Computed values

| formula | space group | system | theory | remark | ideal strength in compression (first peak of true stress vs. strain) [GPa] | compressive engineering strain at peak stress [%] |
|---|---|---|---|---|---|---|
| InAs | F-43m | compressed along the [111] axis, cell otherwise free to relax | RPBE | not checked against measurements; in r2SCAN an instability sets in before the peak | 11.8 | 22 |